Calculated properties

amorphous As20Ge14Se66
functional: r²SCAN+rVV10
remark: a learned potential made the glass; this method failed its lab check; its conductivities tend to be low
vibrational thermal conductivity at 600 K in the Allen–Feldman model: 0.142 W m-1 K-1

amorphous antimony-tellurium (46 at.% Sb and 54 at.% Te)
functional: r²SCAN+rVV10
remark: a learned potential made the glass; this method failed its lab check; its conductivities tend to be low
vibrational thermal conductivity at 100 K in the Allen–Feldman model: 0.150 W m-1 K-1
vibrational thermal conductivity at 150 K in the Allen–Feldman model: 0.157 W m-1 K-1
vibrational thermal conductivity at 200 K in the Allen–Feldman model: 0.159 W m-1 K-1
vibrational thermal conductivity at 250 K in the Allen–Feldman model: 0.160 W m-1 K-1
vibrational thermal conductivity at 400 K in the Allen–Feldman model: 0.162 W m-1 K-1
vibrational thermal conductivity at 500 K in the Allen–Feldman model: 0.162 W m-1 K-1

a-Si<sub>26.7</sub>Al<sub>8</sub>O<sub>65.3</sub>
functional: r²SCAN+rVV10
remark: a learned potential made the glass; the cells have voids; this method failed its lab check; its conductivities tend to be low
vibrational thermal conductivity at 100 K in the Allen–Feldman model: 0.458 W m-1 K-1
vibrational thermal conductivity at 150 K in the Allen–Feldman model: 0.643 W m-1 K-1
vibrational thermal conductivity at 200 K in the Allen–Feldman model: 0.773 W m-1 K-1
vibrational thermal conductivity at 250 K in the Allen–Feldman model: 0.868 W m-1 K-1
vibrational thermal conductivity at 400 K in the Allen–Feldman model: 1.04 W m-1 K-1
vibrational thermal conductivity at 500 K in the Allen–Feldman model: 1.10 W m-1 K-1

amorphous tin-germanium-selenium (15 at.% Sn, 21 at.% Ge and 64 at.% Se)
functional: r²SCAN+rVV10
remark: a learned potential made the glass; this method failed its lab check; its conductivities tend to be low
vibrational thermal conductivity at 600 K in the Allen–Feldman model: 0.156 W m-1 K-1

amorphous arsenic-selenium-sulfur (26 at.% As, 69 at.% Se and 5 at.% S)
functional: r²SCAN+rVV10
remark: a learned potential made the glass; this method failed its lab check; its conductivities tend to be low
vibrational thermal conductivity at 100 K in the Allen–Feldman model: 0.129 W m-1 K-1
vibrational thermal conductivity at 150 K in the Allen–Feldman model: 0.137 W m-1 K-1
vibrational thermal conductivity at 200 K in the Allen–Feldman model: 0.140 W m-1 K-1
vibrational thermal conductivity at 250 K in the Allen–Feldman model: 0.141 W m-1 K-1
vibrational thermal conductivity at 400 K in the Allen–Feldman model: 0.143 W m-1 K-1
vibrational thermal conductivity at 500 K in the Allen–Feldman model: 0.143 W m-1 K-1

amorphous Hf59Ta41 oxide
functional: r²SCAN+rVV10
remark: a learned potential made the glass; this method failed its lab check; its conductivities tend to be low
vibrational thermal conductivity at 100 K in the Allen–Feldman model: 0.376 W m-1 K-1
vibrational thermal conductivity at 150 K in the Allen–Feldman model: 0.514 W m-1 K-1
vibrational thermal conductivity at 200 K in the Allen–Feldman model: 0.621 W m-1 K-1
vibrational thermal conductivity at 250 K in the Allen–Feldman model: 0.702 W m-1 K-1
vibrational thermal conductivity at 400 K in the Allen–Feldman model: 0.839 W m-1 K-1
vibrational thermal conductivity at 500 K in the Allen–Feldman model: 0.883 W m-1 K-1

a-Hf<sub>28.2</sub>Y<sub>3.4</sub>La<sub>2.7</sub>O<sub>65.6</sub>
functional: r²SCAN+rVV10
remark: a learned potential made the glass; this method failed its lab check; its conductivities tend to be low
vibrational thermal conductivity at 600 K in the Allen–Feldman model: 0.975 W m-1 K-1

a-Al<sub>21.4</sub>Hf<sub>16.8</sub>O<sub>53.7</sub>N<sub>8</sub>
functional: r²SCAN+rVV10
remark: a learned potential made the glass; this method failed its lab check; its conductivities tend to be low
vibrational thermal conductivity at 100 K in the Allen–Feldman model: 0.366 W m-1 K-1
vibrational thermal conductivity at 150 K in the Allen–Feldman model: 0.548 W m-1 K-1
vibrational thermal conductivity at 200 K in the Allen–Feldman model: 0.696 W m-1 K-1
vibrational thermal conductivity at 250 K in the Allen–Feldman model: 0.810 W m-1 K-1
vibrational thermal conductivity at 400 K in the Allen–Feldman model: 1.01 W m-1 K-1
vibrational thermal conductivity at 500 K in the Allen–Feldman model: 1.07 W m-1 K-1

a-Ti<sub>20.2</sub>Nb<sub>7.5</sub>La<sub>3.3</sub>Zr<sub>1.6</sub>O<sub>67.4</sub>
functional: r²SCAN+rVV10
remark: a learned potential made the glass; this method failed its lab check; its conductivities tend to be low
vibrational thermal conductivity at 600 K in the Allen–Feldman model: 1.18 W m-1 K-1

a-BCN:H (37 at.% B, 8 at.% C, 25 at.% N and 30 at.% H, mass density 2.038 g cm⁻³)
functional: r²SCAN+rVV10
remark: a learned potential made the glass; this method failed its lab check; its conductivities tend to be low
vibrational thermal conductivity at 600 K in the Allen–Feldman model: 1.68 W m-1 K-1

amorphous Zr69Nb21Ge5Te5 oxide
functional: r²SCAN+rVV10
remark: a learned potential made the glass; this method failed its lab check; its conductivities tend to be low
vibrational thermal conductivity at 100 K in the Allen–Feldman model: 0.457 W m-1 K-1
vibrational thermal conductivity at 150 K in the Allen–Feldman model: 0.649 W m-1 K-1
vibrational thermal conductivity at 200 K in the Allen–Feldman model: 0.786 W m-1 K-1
vibrational thermal conductivity at 250 K in the Allen–Feldman model: 0.883 W m-1 K-1
vibrational thermal conductivity at 400 K in the Allen–Feldman model: 1.04 W m-1 K-1
vibrational thermal conductivity at 500 K in the Allen–Feldman model: 1.09 W m-1 K-1

amorphous gallium-germanium-selenium (8 at.% Ga, 11 at.% Ge and 81 at.% Se)
functional: r²SCAN+rVV10
remark: a learned potential made the glass; this method failed its lab check; its conductivities tend to be low
vibrational thermal conductivity at 600 K in the Allen–Feldman model: 0.139 W m-1 K-1

a-Ta<sub>20.9</sub>Si<sub>9</sub>O<sub>70.1</sub>
functional: r²SCAN+rVV10
remark: a learned potential made the glass; this method failed its lab check; its conductivities tend to be low
vibrational thermal conductivity at 100 K in the Allen–Feldman model: 0.345 W m-1 K-1
vibrational thermal conductivity at 150 K in the Allen–Feldman model: 0.458 W m-1 K-1
vibrational thermal conductivity at 200 K in the Allen–Feldman model: 0.539 W m-1 K-1
vibrational thermal conductivity at 250 K in the Allen–Feldman model: 0.600 W m-1 K-1
vibrational thermal conductivity at 400 K in the Allen–Feldman model: 0.712 W m-1 K-1
vibrational thermal conductivity at 500 K in the Allen–Feldman model: 0.752 W m-1 K-1

a-Si<sub>25.4</sub>Zn<sub>11.9</sub>O<sub>62.7</sub>
functional: r²SCAN+rVV10
remark: a learned potential made the glass; this method failed its lab check; its conductivities tend to be low
vibrational thermal conductivity at 600 K in the Allen–Feldman model: 0.845 W m-1 K-1

a-Si<sub>20.1</sub>Sr<sub>13.5</sub>Al<sub>5</sub>O<sub>61.3</sub>
functional: r²SCAN+rVV10
remark: a learned potential made the glass; this method failed its lab check; its conductivities tend to be low
vibrational thermal conductivity at 600 K in the Allen–Feldman model: 0.744 W m-1 K-1

amorphous In46Ga24Zn20Sn10 oxide
functional: r²SCAN+rVV10
remark: a learned potential made the glass; this method failed its lab check; its conductivities tend to be low
vibrational thermal conductivity at 100 K in the Allen–Feldman model: 0.446 W m-1 K-1
vibrational thermal conductivity at 150 K in the Allen–Feldman model: 0.580 W m-1 K-1
vibrational thermal conductivity at 200 K in the Allen–Feldman model: 0.671 W m-1 K-1
vibrational thermal conductivity at 250 K in the Allen–Feldman model: 0.733 W m-1 K-1
vibrational thermal conductivity at 400 K in the Allen–Feldman model: 0.827 W m-1 K-1
vibrational thermal conductivity at 500 K in the Allen–Feldman model: 0.855 W m-1 K-1

a-Sn<sub>13.3</sub>In<sub>12.9</sub>Zr<sub>6.3</sub>Zn<sub>4.4</sub>O<sub>63</sub>
functional: r²SCAN+rVV10
remark: a learned potential made the glass; this method failed its lab check; its conductivities tend to be low
vibrational thermal conductivity at 600 K in the Allen–Feldman model: 0.953 W m-1 K-1

amorphous boron-carbon (68 at.% B and 32 at.% C, mass density 1.972 g cm⁻³)
functional: r²SCAN+rVV10
remark: a learned potential made the glass; this method failed its lab check; its conductivities tend to be low
vibrational thermal conductivity at 100 K in the Allen–Feldman model: 0.413 W m-1 K-1
vibrational thermal conductivity at 150 K in the Allen–Feldman model: 0.725 W m-1 K-1
vibrational thermal conductivity at 200 K in the Allen–Feldman model: 1.01 W m-1 K-1
vibrational thermal conductivity at 250 K in the Allen–Feldman model: 1.24 W m-1 K-1
vibrational thermal conductivity at 400 K in the Allen–Feldman model: 1.67 W m-1 K-1
vibrational thermal conductivity at 500 K in the Allen–Feldman model: 1.83 W m-1 K-1

a-In<sub>26.6</sub>Al<sub>7.8</sub>Si<sub>2.3</sub>Sn<sub>2.3</sub>O<sub>60.9</sub>
functional: r²SCAN+rVV10
remark: a learned potential made the glass; this method failed its lab check; its conductivities tend to be low
vibrational thermal conductivity at 100 K in the Allen–Feldman model: 0.407 W m-1 K-1
vibrational thermal conductivity at 150 K in the Allen–Feldman model: 0.543 W m-1 K-1
vibrational thermal conductivity at 200 K in the Allen–Feldman model: 0.639 W m-1 K-1
vibrational thermal conductivity at 250 K in the Allen–Feldman model: 0.705 W m-1 K-1
vibrational thermal conductivity at 400 K in the Allen–Feldman model: 0.808 W m-1 K-1
vibrational thermal conductivity at 500 K in the Allen–Feldman model: 0.838 W m-1 K-1

amorphous germanium-selenium-sulfur (5 at.% Ge, 24 at.% Se and 71 at.% S)
functional: r²SCAN+rVV10
remark: a learned potential made the glass; this method failed its lab check; its conductivities tend to be low
vibrational thermal conductivity at 100 K in the Allen–Feldman model: 0.122 W m-1 K-1
vibrational thermal conductivity at 150 K in the Allen–Feldman model: 0.129 W m-1 K-1
vibrational thermal conductivity at 200 K in the Allen–Feldman model: 0.132 W m-1 K-1
vibrational thermal conductivity at 250 K in the Allen–Feldman model: 0.134 W m-1 K-1
vibrational thermal conductivity at 400 K in the Allen–Feldman model: 0.136 W m-1 K-1
vibrational thermal conductivity at 500 K in the Allen–Feldman model: 0.137 W m-1 K-1

a-Si<sub>19.8</sub>La<sub>11.7</sub>Zr<sub>7.4</sub>O<sub>39.8</sub>N<sub>21.4</sub>
functional: r²SCAN+rVV10
remark: a learned potential made the glass; this method failed its lab check; its conductivities tend to be low
vibrational thermal conductivity at 100 K in the Allen–Feldman model: 0.368 W m-1 K-1
vibrational thermal conductivity at 150 K in the Allen–Feldman model: 0.505 W m-1 K-1
vibrational thermal conductivity at 200 K in the Allen–Feldman model: 0.603 W m-1 K-1
vibrational thermal conductivity at 250 K in the Allen–Feldman model: 0.674 W m-1 K-1
vibrational thermal conductivity at 400 K in the Allen–Feldman model: 0.794 W m-1 K-1
vibrational thermal conductivity at 500 K in the Allen–Feldman model: 0.835 W m-1 K-1

a-Nb<sub>18.5</sub>Ti<sub>11.8</sub>O<sub>69.7</sub>
functional: r²SCAN+rVV10
remark: a learned potential made the glass; this method failed its lab check; its conductivities tend to be low
vibrational thermal conductivity at 100 K in the Allen–Feldman model: 0.445 W m-1 K-1
vibrational thermal conductivity at 150 K in the Allen–Feldman model: 0.621 W m-1 K-1
vibrational thermal conductivity at 200 K in the Allen–Feldman model: 0.747 W m-1 K-1
vibrational thermal conductivity at 250 K in the Allen–Feldman model: 0.838 W m-1 K-1
vibrational thermal conductivity at 400 K in the Allen–Feldman model: 0.992 W m-1 K-1
vibrational thermal conductivity at 500 K in the Allen–Feldman model: 1.04 W m-1 K-1

a-Al<sub>26.9</sub>La<sub>17.9</sub>O<sub>30.9</sub>N<sub>24.3</sub>
functional: r²SCAN+rVV10
remark: a learned potential made the glass; this method failed its lab check; its conductivities tend to be low
vibrational thermal conductivity at 100 K in the Allen–Feldman model: 0.356 W m-1 K-1
vibrational thermal conductivity at 150 K in the Allen–Feldman model: 0.521 W m-1 K-1
vibrational thermal conductivity at 200 K in the Allen–Feldman model: 0.645 W m-1 K-1
vibrational thermal conductivity at 250 K in the Allen–Feldman model: 0.734 W m-1 K-1
vibrational thermal conductivity at 400 K in the Allen–Feldman model: 0.878 W m-1 K-1
vibrational thermal conductivity at 500 K in the Allen–Feldman model: 0.923 W m-1 K-1

amorphous Zn31Sn30In29Ga10 oxide
functional: r²SCAN+rVV10
remark: a learned potential made the glass; this method failed its lab check; its conductivities tend to be low
vibrational thermal conductivity at 600 K in the Allen–Feldman model: 0.927 W m-1 K-1

a-Ta<sub>16.9</sub>Bi<sub>11.3</sub>Ge<sub>4.2</sub>O<sub>67.6</sub>
functional: r²SCAN+rVV10
remark: a learned potential made the glass; this method failed its lab check; its conductivities tend to be low
vibrational thermal conductivity at 600 K in the Allen–Feldman model: 0.683 W m-1 K-1

a-Zn<sub>27.4</sub>Ga<sub>11.3</sub>Mg<sub>8.5</sub>O<sub>52.8</sub>
functional: r²SCAN+rVV10
remark: a learned potential made the glass; this method failed its lab check; its conductivities tend to be low
vibrational thermal conductivity at 100 K in the Allen–Feldman model: 0.465 W m-1 K-1
vibrational thermal conductivity at 150 K in the Allen–Feldman model: 0.607 W m-1 K-1
vibrational thermal conductivity at 200 K in the Allen–Feldman model: 0.701 W m-1 K-1
vibrational thermal conductivity at 250 K in the Allen–Feldman model: 0.765 W m-1 K-1
vibrational thermal conductivity at 400 K in the Allen–Feldman model: 0.864 W m-1 K-1
vibrational thermal conductivity at 500 K in the Allen–Feldman model: 0.893 W m-1 K-1

amorphous indium-arsenic-tellurium-selenium (8 at.% In, 20 at.% As, 26 at.% Te and 46 at.% Se)
functional: r²SCAN+rVV10
remark: a learned potential made the glass; this method failed its lab check; its conductivities tend to be low
vibrational thermal conductivity at 100 K in the Allen–Feldman model: 0.131 W m-1 K-1
vibrational thermal conductivity at 150 K in the Allen–Feldman model: 0.137 W m-1 K-1
vibrational thermal conductivity at 200 K in the Allen–Feldman model: 0.140 W m-1 K-1
vibrational thermal conductivity at 250 K in the Allen–Feldman model: 0.141 W m-1 K-1
vibrational thermal conductivity at 400 K in the Allen–Feldman model: 0.142 W m-1 K-1
vibrational thermal conductivity at 500 K in the Allen–Feldman model: 0.142 W m-1 K-1

amorphous Hf58Mg42 oxide
functional: r²SCAN+rVV10
remark: a learned potential made the glass; this method failed its lab check; its conductivities tend to be low
vibrational thermal conductivity at 600 K in the Allen–Feldman model: 1.00 W m-1 K-1

a-Al<sub>17.5</sub>Hf<sub>13.4</sub>La<sub>6.3</sub>O<sub>62.7</sub>
functional: r²SCAN+rVV10
remark: a learned potential made the glass; this method failed its lab check; its conductivities tend to be low
vibrational thermal conductivity at 600 K in the Allen–Feldman model: 0.971 W m-1 K-1

a-SiC<sub>0.37</sub> (mass density 2.199 g cm⁻³)
functional: r²SCAN+rVV10
remark: a learned potential made the glass; this method failed its lab check; its conductivities tend to be low
vibrational thermal conductivity at 100 K in the Allen–Feldman model: 0.346 W m-1 K-1
vibrational thermal conductivity at 150 K in the Allen–Feldman model: 0.489 W m-1 K-1
vibrational thermal conductivity at 200 K in the Allen–Feldman model: 0.575 W m-1 K-1
vibrational thermal conductivity at 250 K in the Allen–Feldman model: 0.629 W m-1 K-1
vibrational thermal conductivity at 400 K in the Allen–Feldman model: 0.702 W m-1 K-1
vibrational thermal conductivity at 500 K in the Allen–Feldman model: 0.722 W m-1 K-1

a-Zr<sub>17</sub>Ti<sub>13</sub>Hf<sub>3.3</sub>O<sub>66.7</sub>
functional: r²SCAN+rVV10
remark: a learned potential made the glass; this method failed its lab check; its conductivities tend to be low
vibrational thermal conductivity at 100 K in the Allen–Feldman model: 0.466 W m-1 K-1
vibrational thermal conductivity at 150 K in the Allen–Feldman model: 0.681 W m-1 K-1
vibrational thermal conductivity at 200 K in the Allen–Feldman model: 0.839 W m-1 K-1
vibrational thermal conductivity at 250 K in the Allen–Feldman model: 0.952 W m-1 K-1
vibrational thermal conductivity at 400 K in the Allen–Feldman model: 1.13 W m-1 K-1
vibrational thermal conductivity at 500 K in the Allen–Feldman model: 1.19 W m-1 K-1

a-Ga<sub>26.4</sub>Ge<sub>11.3</sub>O<sub>62.3</sub>
functional: r²SCAN+rVV10
remark: a learned potential made the glass; this method failed its lab check; its conductivities tend to be low
vibrational thermal conductivity at 100 K in the Allen–Feldman model: 0.430 W m-1 K-1
vibrational thermal conductivity at 150 K in the Allen–Feldman model: 0.575 W m-1 K-1
vibrational thermal conductivity at 200 K in the Allen–Feldman model: 0.671 W m-1 K-1
vibrational thermal conductivity at 250 K in the Allen–Feldman model: 0.738 W m-1 K-1
vibrational thermal conductivity at 400 K in the Allen–Feldman model: 0.845 W m-1 K-1
vibrational thermal conductivity at 500 K in the Allen–Feldman model: 0.878 W m-1 K-1